Simulation summary

Calculations on the formation of Nb(SiClF2)(CH3)3Cl from Nb(CH3)3Cl2 and SiF2 via gas-phase insertion with ωB97X-D3(BJ) yield a Hirshfeld charge on Nb in the product of 0.69 e and a Hirshfeld charge on Si in the product of 0.32 e.